First-principles data

Q: What does r²SCAN+rVV10 give for AgSb2TeS3 in R-3m?
A: The interband imaginary permittivity ε″ at 0.5 eV is 16, the interband imaginary permittivity ε″ at 0.75 eV is 6.0, the interband imaginary permittivity ε″ at 1 eV is 2.2, the interband imaginary permittivity ε″ at 1.25 eV is 2.5, the interband imaginary permittivity ε″ at 1.5 eV is 2.9 and the interband imaginary permittivity ε″ at 2 eV is 7.3.